Calculations on tetragonal CaEuSi₄ (space group I4̄m2) with r²SCAN yield a shear modulus of 47 GPa and a Young's modulus of 114 GPa.
With r2SCANh, we obtain for Si2P2Se (space group Imm2) a volume of 21.2 Å³/atom.
Calculations on Ca2MnOsO6 (space group P21/c) with r²SCAN yield a density of 6.26 g/cm³, a cohesive energy of 5.59 eV/atom and a states at Fermi level of 0.134 per eV per atom.
Calculations on orthorhombic I₂Sr (space group Pbca) with r²SCAN yield a density of 4.43 g/cm³, an energy above competing phases of 9 meV/atom and a cohesive energy of 3.38 eV/atom. Experimentally, it has a density of 4549 kg/m³ (298 K) and a cohesive energy of 225.5 kcal/mol.
Calculations on orthorhombic GeRhSr (space group Pnma) with r²SCAN yield a volume of 20.8 Å³/atom.
Calculations on orthorhombic LiNaS (space group Pnma) with r2SCAN+rVV10 yield a density of 2.04 g/cm³, an energy above competing phases of -15 meV/atom and a cohesive energy of 3.35 eV/atom.
With r2SCAN+rVV10, we obtain for orthorhombic O₄PV (space group Pmn2₁) a density of 3.95 g/cm³, an energy above competing phases of 60 meV/atom and a cohesive energy of 5.85 eV/atom.
With r²SCAN, we obtain for orthorhombic AsCl₅ (space group Pmmn) an energy of formation of -0.58 eV/atom.
With HSE06, we obtain for Pb2ZnF6 (space group Cmce) a theoretical least direct gap of 6.06 eV.
With r²SCAN, we obtain for tetragonal Ce₃Fe₂O₉ (space group P4/mmm) a largest atomic moment of 3.47 μB, a magnetisation of 0.00 T and a lead of parallel spins over the best other order of -409 meV per magnetic atom.
With r²SCAN, we obtain for BaMg2In2N4 (space group C2/m) a density of 5.70 g/cm³ and a cohesive energy of 3.85 eV/atom.
Calculations on tetragonal AsNTh (space group P4/nmm) with r²SCAN yield a net moment of 0.00 μB/atom.
Calculations on cubic CeF₆Pd (space group Fm3̄m) with r²SCAN yield a theoretical band gap of 1.18 eV.
With PBE, we obtain for tetragonal Fe₂NiP (space group I4̄) a net moment of 1.07 μB/atom.
Calculations on triclinic AgB₂LiO₄ (space group P1̄) with r2SCAN+rVV10 yield a volume of 10.0 Å³/atom.
Calculations on rhombohedral Li₂MnO₆Te (space group R3̄) with r²SCAN yield a net moment of 0.00 μB/atom.